Simulation summary

When the first intermediate along the pathway for aqueous Ta–O cleavage by HF in Ta₂O₅ modeled as the TaO(OH)₂-OTaO(OH)₂ cluster (4 further explicit waters, etchant at 1 mol/L, a path on which the metal first binds the new group; at this point: with the bond whole and a new group other than water on the metal) is calculated with ωB97M-V/SMD//B3LYP-D4, the Wiberg bond order (WBO) of the tantalum–oxygen bond to the leaving group is 0.97, the IAO-derived charge of the tantalum center is 2.03 e, the q_IAO(leaving O) is -0.80 e and the WBI of the newly formed Ta–F bond is 0.60.